First-principles data

When rhombohedral InAl<sub>3</sub>P<sub>2</sub>Sb<sub>2</sub> (R3m) is calculated with PBEsol+D3(BJ)+SOC, the harmonic average of the effective mass of holes over crystal directions is 0.199 m₀, the G<sub>VRH</sub> is 32.11 GPa, the Hill-averaged Young's modulus is 83.01 GPa, the elastic stiffness constant C<sub>11</sub> is 116.0 GPa and the elastic stiffness constant C<sub>12</sub> is 44.44 GPa.

We ran GLLB-SC on HgZn3Te4 (Pmm2) and found that its harmonic average of the effective mass of holes over crystal directions is 0.170 m₀.

When tetragonal AgPbTeF (P4/nmm) is calculated with mBJ, the harmonic average of the effective mass of holes over crystal directions is 0.777 m₀.

When tetragonal MgAg<sub>2</sub>SiTe<sub>4</sub> (I-42m) is calculated with r²SCAN, the harmonic average of the effective mass of holes over crystal directions is 0.286 m₀.